Calculations on a neutral Ir vacancy in RuIr2Si6 (P-3m1) (36-atom cell) with LDA yield a density of states within about 0.4 eV of the Fermi energy of 0.357 states/eV per atom.

With rev-vdW-DF2, we obtain for Sn4SiGe5 (R3m) a density of states within about 0.4 eV of the Fermi energy of 0.141 states/eV per atom, a polycrystalline shear modulus in the Voigt-Reuss-Hill approximation of 26.88 GPa, a Hill Young's modulus EH of 67.21 GPa, an elastic tensor component C11 of 81.64 GPa, an elastic tensor component C12 of 27.05 GPa and an elastic tensor component C13 of 23.77 GPa.

Calculations on ordered Ta1.5Nb1.5RuC2 (P-3m1) with PBE+SOC yield a density of states within about 0.4 eV of the Fermi energy of 0.559 states/eV per atom.

With r²SCAN+rVV10, we obtain for CNNb2 (Pm) a density of states within about 0.4 eV of the Fermi energy of 0.339 states/eV per atom.

With r²SCAN, we obtain for a neutral Th vacancy defect in AgOPTh (P4/nmm) (periodic cell with 32 atoms) a density of states within about 0.4 eV of the Fermi energy of 0.350 states/eV per atom.

Calculations on ordered NbW0.5Mo0.5O4 (Pmmm) with PBEsol yield a density of states within about 0.4 eV of the Fermi energy of 0.463 states/eV per atom.

With LDA, we obtain for a Ti atom occupying a Na lattice site (next to 4 Al, 4 Ge, 4 Na and 1 Si) in ordered NaAlSi0.5Ge0.5 (P4mm) (1-in-8 replacement) a density of states within about 0.4 eV of the Fermi energy of 0.308 states/eV per atom, a spin polarization near the Fermi level of 11.43 %, a total spin moment per cell of 1.491 Bohr magnetons and a largest atomic spin magnetic moment of 1.081 Bohr magnetons.

Calculations on a neutral B self-interstitial in orthorhombic B2Ru (periodic cell with 24 atoms) with revTPSS yield a density of states within about 0.4 eV of the Fermi energy of 0.274 states/eV per atom.